GGA-PBEsol predicts that Si substituting for Sc at the Σ5 (310)[001] symmetric tilt grain boundary in L1_2-Al3Sc (one solute atom per 1.06 nm²) (remark: not checked against measurements) has a segregation energy from a substitutional site in bulk Al3Sc (negative if bound) (most stable site) of -1.33 eV.